Calculated properties

- Cs2UO2I4 (C2/m): PBEsol (remark: doubtful) CBM effective mass 4.88 mₑ
- germanium phosphide (GeP) (Cmc21), cell parameters taken from SiP: rev-vdW-DF2 CBM effective mass 0.35 mₑ
- 9R perovskite barium metasilicate, ε_biax = +0.75% in the (0001) plane: PBEsol CBM effective mass 0.41 mₑ
- CrO3Si (Pmma), cell parameters taken from ZnSiO3: r²SCAN+rVV10 CBM effective mass 0.55 mₑ
- Ca2Al2Se5 (P-3m1): r²SCAN+D3(BJ) CBM effective mass 0.22 mₑ
- SeSn2Te3Zn2 (P3m1): vdW-DF-C09 CBM effective mass 0.45 mₑ
- C16H10ZnN4S4 (C2), ε_biax = +2% in the (010) plane: rVV10 CBM effective mass 2.84 mₑ
- Al2In3P5 (R3m), ε_biax = -1% in the (11-20) plane: LDA CBM effective mass 0.38 mₑ
- PbHfSe3 (Pm-3m): MS2 (remark: doubtful: the gap is so narrow that the bands may be inverted) CBM effective mass 0.20 mₑ
- C6H7NO3 (P21/m): LDA CBM effective mass 2.92 mₑ
- BaCaCl6In2 (R3): LDA CBM effective mass 0.85 mₑ
- NiCO3 (R-3c), -1% uniaxial strain along [1-100]: r2SCAN (remark: not the ground state; doubtful) CBM effective mass 3.00 mₑ
- Hf3S5Se (Cm), strained +0.75% in shear between [010] and [100]: HSE06+D3 (remark: doubtful) CBM effective mass 0.57 mₑ
- sulfur (S) (P-1), under 1 GPa: rev-vdW-DF2 (remark: doubtful) CBM effective mass 1.01 mₑ
- BeSSe2Zn2 (Imm2): PBEsol CBM effective mass 0.17 mₑ
- nitrous oxide (N2O) (Pnma), strained +2.25% in shear between [001] and [100]: rev-vdW-DF2 (remark: doubtful: the differences between the cells may be largely numerical noise or rounding) CBM effective mass 1.87 mₑ